Task: estimate the LAK on r²SCAN geometries result for an H atom (neighbours Zn at 1.73 Å (which has 3 O), In at 2.06 Å (5 O), In at 2.29 Å (5 O); nearest O at 2.72 and 2.76 Å) at an O vacancy holding one H (charge -1; as H on metal; the missing O was bonded to 2 In and 2 Zn; nearest metals Zn at 1.8 Å, In at 2.1 Å, Zn at 2.1 Å, In at 2.4 Å and Ga at 3.3 Å) in amorphous InGaZnO₄ quenched at 270 K/ps (remark: such values missed their lab check, which had only other elements; a learned potential made the glass; it may ionize in a larger cell; metals trap two of the electrons, and in HSE06 such forms are almost never as stable as charge +1).
Answer: ²H QCC (C_Q) 0.039 MHz and EFG asymmetry parameter η 0.73

Q: What does HSE06 on r²SCAN geometries give for an H atom (of a hydroxyl; nearest O at 0.972 and 2.04 Å; its O has Ga at 1.88 Å (which has 5 O), In at 2.42 Å (5 O)) at interstitial H (charge -1; as a hydroxyl; nearest metals Ga at 2.4 Å, In at 2.8 Å, In at 2.9 Å, In at 3.1 Å and Ga at 3.1 Å) in amorphous mixed oxide of indium, gallium and zinc in the atomic proportions 3:2:1 (remark: such values missed their lab check, which had only other elements; a learned potential made the glass; metals trap two of the electrons, and in HSE06 such forms are almost never as stable as charge +1; includes a lasting rearrangement of the glass)?
A: The ²H QCC (C_Q) is 0.278 MHz and the EFG asymmetry parameter η is 0.04.